Within r2SCAN, RuRh3Be16Al4 [P3m1] is found to have an average volume per atom of 9 Å^3/atom.

Within PBEsol, LaO [Fm-3m] is found to have a G of 68 GPa and a modulus of elasticity of 177 GPa.

Within PBEsol, V2NH [P-3m1] is found to have a magnetization M of 0.0 μB/atom.

wolframite-type GaTaO4 was studied in r2SCAN, where its bulk modulus K equals 224 GPa.

1T-SnSe2 [P-3m1] was studied in full matrix elements in PBEsol, on HSE06's bands, where its electron mobility μe (full matrix elements) equals 180 cm² V⁻¹ s⁻¹.

ScHf4NbTc2O [P4/mmm] was studied in r2SCAN, where its magnetization M equals 0.0 μB/atom.

SrSbO2Br [Cmcm] was studied in r2SCAN, where its calculated density equals 5.31 g/cm³, its energy above the convex hull of competing phases equals -67 meV atom⁻¹ and its cohesive energy per atom equals 4.48 eV/atom.

SrHg3Ti4O12 [C2/m] was studied in r2SCAN, where its average volume per atom equals 14 Å^3/atom.

Within r2SCAN, Sr2RhPd3Ge4 [P-4m2] is found to have an average volume per atom of 20 Å^3/atom.

Within r2SCAN, NaMg2AlSe4 [Pmn21] is found to have an electronic contribution to the dielectric constant from r2SCAN of 4.18.

NiPtS2 [Pmmm] was studied in r2SCAN, where its bulk modulus K equals 131 GPa.

Within r2SCAN, BaThP2 [R-3m] (temperature: 300) is found to have a lattice contribution to the c-axis thermal conductivity at 300 K from Boltzmann transport theory at the r2SCAN level of 5.75 W/(m·K).

Within r2SCAN, for one domain at 0 K, wurtzite-derived ZnTiN2 is found to have a magnitude of the longitudinal piezoelectric coefficient d33 along c of 7.0 pC/N.

Ba2LaMoO6 [C2/m] was studied in r2SCAN+U, where its G equals 42 GPa and its modulus of elasticity equals 114 GPa.

Within r2SCAN+rVV10, BeSiS3 [P42/mnm] (temperature: 300) is found to have a highest principal lattice thermal conductivity (LTC) at 300 K from an r2SCAN phonon BTE calculation of 21.20 W/(m·K), a mean κ_lat at 300 K with no phonon–isotope scattering (r2SCAN phonon BTE) of 19.19 W/(m·K), a relative weight of four-phonon processes in the scattering of heat-conducting phonons at 300 K (r2SCAN Boltzmann transport) of 5.8 %, a phonon mean free path at 50% cumulative lattice thermal conductivity at 300 K (BTE, r2SCAN) of 68.4 nm, a phononic thermal conductivity κph parallel to the crystallographic a axis at 300 K from the BTE at the r2SCAN level of 17.41 W/(m·K) and a b-axis lattice thermal conductivity at 300 K from the Boltzmann transport equation with r2SCAN of 17.41 W/(m·K).

Within r2SCAN, TbB3O6 [C2/c] is found to have a calculated density of 4.97 g/cm³ and an energy above the convex hull of competing phases of 26 meV atom⁻¹.